Simulation summary

formula & system & functional & result \\
\hline
neutral N atom interacting with a neutral Na atom in vacuum & lowest electronic state identified & scalar-relativistic r2SCAN & E$_{HOMO}$ at R = 1.3 Å -4.27 eV; E$_{HOMO}$ at R = 1.4 Å -3.50 eV; E$_{HOMO}$ at R = 1.5 Å -3.29 eV; E$_{HOMO}$ at R = 1.6 Å -3.14 eV; E$_{HOMO}$ at R = 1.8 Å -2.88 eV; E$_{HOMO}$ at R = 2 Å -3.25 eV \\
neutral Mn atom interacting with a neutral Ga atom in vacuum & lowest electronic state identified & scalar-relativistic r2SCAN & E$_{HOMO}$ at R = 0.6 Å -4.96 eV; E$_{HOMO}$ at R = 0.7 Å -4.86 eV; E$_{HOMO}$ at R = 0.8 Å -4.53 eV; E$_{HOMO}$ at R = 0.9 Å -4.36 eV; E$_{HOMO}$ at R = 1 Å -4.21 eV; E$_{HOMO}$ at R = 1.1 Å -4.12 eV \\
neutral Ni atom interacting with a neutral Nb atom in vacuum & lowest electronic state identified & scalar-relativistic r2SCAN & E$_{HOMO}$ at R = 0.6 Å -3.70 eV; E$_{HOMO}$ at R = 0.7 Å -4.05 eV; E$_{HOMO}$ at R = 0.8 Å -4.08 eV; E$_{HOMO}$ at R = 0.9 Å -4.17 eV; E$_{HOMO}$ at R = 1 Å -4.24 eV; E$_{HOMO}$ at R = 1.1 Å -3.57 eV \\
neutral Ar atom interacting with a neutral Lu atom in vacuum & lowest electronic state identified & scalar-relativistic r2SCAN & E$_{HOMO}$ at R = 0.3 Å -3.46 eV; E$_{HOMO}$ at R = 0.35 Å -2.67 eV; E$_{HOMO}$ at R = 0.4 Å -2.83 eV; E$_{HOMO}$ at R = 0.45 Å -3.22 eV; E$_{HOMO}$ at R = 0.5 Å -3.17 eV; E$_{HOMO}$ at R = 0.6 Å -3.21 eV \\
neutral He atom interacting with a neutral Al atom in vacuum & lowest electronic state identified & scalar-relativistic r2SCAN & E$_{HOMO}$ at R = 2 Å -3.29 eV; E$_{HOMO}$ at R = 2.2 Å -3.28 eV; E$_{HOMO}$ at R = 2.4 Å -3.28 eV; E$_{HOMO}$ at R = 2.6 Å -3.29 eV; E$_{HOMO}$ at R = 2.8 Å -3.30 eV \\
neutral Mn atom interacting with a neutral Ta atom in vacuum & lowest electronic state identified & scalar-relativistic r2SCAN & E$_{HOMO}$ at R = 1.3 Å -3.92 eV; E$_{HOMO}$ at R = 1.4 Å -4.04 eV; E$_{HOMO}$ at R = 1.5 Å -4.21 eV; E$_{HOMO}$ at R = 1.6 Å -4.43 eV; E$_{HOMO}$ at R = 1.8 Å -3.59 eV; E$_{HOMO}$ at R = 2 Å -3.25 eV \\
an isolated pair of neutral Nb and Hg atoms & lowest electronic state found & scalar-relativistic r2SCAN & E$_{HOMO}$ at R = 1.4 Å -4.45 eV; E$_{HOMO}$ at R = 1.5 Å -4.40 eV; E$_{HOMO}$ at R = 1.6 Å -4.33 eV; E$_{HOMO}$ at R = 1.8 Å -4.13 eV; E$_{HOMO}$ at R = 2 Å -3.79 eV; E$_{HOMO}$ at R = 2.2 Å -3.63 eV \\
neutral As atom interacting with a neutral Kr atom in vacuum & lowest electronic state identified & scalar-relativistic r2SCAN & E$_{HOMO}$ at R = 0.7 Å -2.69 eV; E$_{HOMO}$ at R = 0.8 Å -2.75 eV; E$_{HOMO}$ at R = 0.9 Å -2.84 eV; E$_{HOMO}$ at R = 1 Å -2.93 eV; E$_{HOMO}$ at R = 1.1 Å -3.03 eV; E$_{HOMO}$ at R = 1.2 Å -3.12 eV \\
neutral Cu atom interacting with a neutral Sn atom in vacuum & lowest electronic state identified & scalar-relativistic r2SCAN & E$_{HOMO}$ at R = 2.2 Å -4.22 eV \\
neutral B atom interacting with a neutral Re atom in vacuum & lowest electronic state identified & scalar-relativistic r2SCAN & E$_{HOMO}$ at R = 0.2 Å -6.43 eV; E$_{HOMO}$ at R = 0.25 Å -6.66 eV; E$_{HOMO}$ at R = 0.3 Å -6.67 eV; E$_{HOMO}$ at R = 0.35 Å -5.70 eV; E$_{HOMO}$ at R = 0.4 Å -4.82 eV; E$_{HOMO}$ at R = 0.45 Å -4.21 eV \\
neutral V atom interacting with a neutral Ag atom in vacuum & lowest electronic state identified & scalar-relativistic r2SCAN & E$_{HOMO}$ at R = 0.6 Å -3.03 eV; E$_{HOMO}$ at R = 0.7 Å -3.92 eV; E$_{HOMO}$ at R = 0.8 Å -4.07 eV; E$_{HOMO}$ at R = 0.9 Å -4.23 eV; E$_{HOMO}$ at R = 1 Å -4.27 eV; E$_{HOMO}$ at R = 1.1 Å -4.21 eV \\
neutral As atom interacting with a neutral Pd atom in vacuum & lowest electronic state identified & scalar-relativistic r2SCAN & E$_{HOMO}$ at R = 0.7 Å -5.05 eV; E$_{HOMO}$ at R = 0.8 Å -5.59 eV; E$_{HOMO}$ at R = 0.9 Å -5.42 eV; E$_{HOMO}$ at R = 1 Å -4.83 eV; E$_{HOMO}$ at R = 1.1 Å -5.21 eV; E$_{HOMO}$ at R = 1.2 Å -5.10 eV \\
neutral B atom interacting with a neutral Zn atom in vacuum & lowest electronic state identified & scalar-relativistic r2SCAN & E$_{HOMO}$ at R = 0.35 Å -6.13 eV; E$_{HOMO}$ at R = 0.4 Å -6.09 eV; E$_{HOMO}$ at R = 0.45 Å -5.98 eV; E$_{HOMO}$ at R = 0.5 Å -5.66 eV; E$_{HOMO}$ at R = 0.6 Å -6.18 eV; E$_{HOMO}$ at R = 0.7 Å -6.21 eV \\
an isolated pair of neutral Ga and Ru atoms & lowest electronic state found & scalar-relativistic r2SCAN & E$_{HOMO}$ at R = 0.3 Å -4.34 eV; E$_{HOMO}$ at R = 0.35 Å -5.16 eV; E$_{HOMO}$ at R = 0.4 Å -5.72 eV; E$_{HOMO}$ at R = 0.45 Å -4.97 eV; E$_{HOMO}$ at R = 0.5 Å -4.26 eV; E$_{HOMO}$ at R = 0.6 Å -4.33 eV \\
neutral Kr atom interacting with a neutral Bi atom in vacuum & lowest electronic state identified & scalar-relativistic r2SCAN & E$_{HOMO}$ at R = 2.4 Å -3.68 eV; E$_{HOMO}$ at R = 2.6 Å -3.73 eV; E$_{HOMO}$ at R = 2.8 Å -4.26 eV; E$_{HOMO}$ at R = 3 Å -4.66 eV; E$_{HOMO}$ at R = 3.25 Å -5.02 eV; E$_{HOMO}$ at R = 3.5 Å -5.25 eV \\
an isolated pair of neutral Se and Ir atoms & lowest electronic state found & scalar-relativistic r2SCAN & E$_{HOMO}$ at R = 0.8 Å -4.79 eV; E$_{HOMO}$ at R = 0.9 Å -4.86 eV; E$_{HOMO}$ at R = 1 Å -5.02 eV; E$_{HOMO}$ at R = 1.1 Å -4.95 eV; E$_{HOMO}$ at R = 1.2 Å -4.40 eV; E$_{HOMO}$ at R = 1.3 Å -4.31 eV \\
neutral Ca atom interacting with a neutral Pt atom in vacuum & lowest electronic state identified & scalar-relativistic r2SCAN & E$_{HOMO}$ at R = 0.7 Å -3.27 eV; E$_{HOMO}$ at R = 0.8 Å -3.79 eV; E$_{HOMO}$ at R = 0.9 Å -3.84 eV; E$_{HOMO}$ at R = 1 Å -3.73 eV; E$_{HOMO}$ at R = 1.1 Å -3.56 eV; E$_{HOMO}$ at R = 1.2 Å -3.42 eV \\
an isolated pair of neutral N and Ba atoms & lowest electronic state found & scalar-relativistic r2SCAN & E$_{HOMO}$ at R = 1.1 Å -2.45 eV; E$_{HOMO}$ at R = 1.2 Å -2.74 eV; E$_{HOMO}$ at R = 1.3 Å -3.06 eV; E$_{HOMO}$ at R = 1.4 Å -3.30 eV; E$_{HOMO}$ at R = 1.5 Å -3.48 eV; E$_{HOMO}$ at R = 1.6 Å -3.64 eV \\
an isolated pair of neutral Sr and Xe atoms & lowest electronic state found & scalar-relativistic r2SCAN & E$_{HOMO}$ at R = 3.75 Å -3.32 eV; E$_{HOMO}$ at R = 4 Å -3.39 eV; E$_{HOMO}$ at R = 4.4 Å -3.48 eV \\
neutral He atom interacting with a neutral Cd atom in vacuum & lowest electronic state identified & scalar-relativistic r2SCAN & E$_{HOMO}$ at R = 2.2 Å -5.45 eV; E$_{HOMO}$ at R = 2.4 Å -5.57 eV; E$_{HOMO}$ at R = 2.6 Å -5.65 eV; E$_{HOMO}$ at R = 2.8 Å -5.71 eV; E$_{HOMO}$ at R = 3 Å -5.76 eV; E$_{HOMO}$ at R = 3.25 Å -5.79 eV \\
neutral Zn atom interacting with a neutral Se atom in vacuum & lowest electronic state identified & scalar-relativistic r2SCAN & E$_{HOMO}$ at R = 2 Å -5.73 eV; E$_{HOMO}$ at R = 2.2 Å -5.53 eV \\
an isolated pair of neutral He and V atoms & lowest electronic state found & scalar-relativistic r2SCAN & E$_{HOMO}$ at R = 1.2 Å -2.54 eV; E$_{HOMO}$ at R = 1.3 Å -2.61 eV; E$_{HOMO}$ at R = 1.4 Å -2.66 eV; E$_{HOMO}$ at R = 1.5 Å -2.70 eV; E$_{HOMO}$ at R = 1.6 Å -2.73 eV; E$_{HOMO}$ at R = 1.8 Å -2.78 eV \\
neutral Mo atom interacting with a neutral Ir atom in vacuum & lowest electronic state identified & scalar-relativistic r2SCAN & E$_{HOMO}$ at R = 1.4 Å -3.76 eV; E$_{HOMO}$ at R = 1.5 Å -3.83 eV; E$_{HOMO}$ at R = 1.6 Å -3.93 eV; E$_{HOMO}$ at R = 1.8 Å -4.13 eV; E$_{HOMO}$ at R = 2 Å -4.30 eV \\
neutral La atom interacting with a neutral Ir atom in vacuum & lowest electronic state identified & scalar-relativistic r2SCAN & E$_{HOMO}$ at R = 0.9 Å -3.13 eV; E$_{HOMO}$ at R = 1 Å -3.40 eV; E$_{HOMO}$ at R = 1.1 Å -3.34 eV; E$_{HOMO}$ at R = 1.2 Å -3.24 eV; E$_{HOMO}$ at R = 1.3 Å -3.17 eV; E$_{HOMO}$ at R = 1.4 Å -3.13 eV \\